Computed values

Formula; Space group; Functional; Remark; Result
VMo₂NbO₈; P2/m, monoclinic; r2SCAN+rVV10; doubtful: it includes the strain energy of another functional's geometry; enthalpy of formation -2.37 eV/atom
Zr₃SiO₈; I4̄2m, tetragonal; vdW-DF; -; volume 11.3 A^3/atom